{"formula": "Li2FeVF7", "sg": "Imm2", "xc": "PBE+U", "lattice constant a [Å]": 7.754, "lattice constant b [Å]": 10.66, "lattice constant c [Å]": 6.928}
{"formula": "InGa₂AlAs₄", "sg": "Cm", "case": "uniaxial strain ∥ [001]: -0.75%", "xc": "PBE", "theoretical band gap [eV]": 0.65}
{"formula": "CaAu₂O₄", "sg": "I4₁/a", "case": "with the lattice vectors of SrAu₂O₄", "xc": "PBE", "remark": "doubtful", "hole mass (harmonic mean over directions) [m_e]": 2.246}
{"formula": "TiHf₂O₆", "sg": "C222", "case": "applied [100]–[010] shear of +3.6%", "xc": "HSEsol", "theoretical smallest direct gap [eV]": 6.114}